First-principles data

rev-vdW-DF2 gives the F adatom on the Al-terminated NiAl(100) surface (F coverage 4.5 atoms/nm² (3 per cell), most weakly bound adatom at its most stable site, the rest staying adsorbed) (remark: metastable, as a structure with another adatom moved lies lower) a signed vertical distance of F above the clean slab's top atoms of 1.37 Å, a closest fluorine–aluminum contact distance of 1.89 Å, a nearest-neighbor F–F distance between this atom and the rest of the layer of 3.20 Å and a F Bader charge of -0.95 e.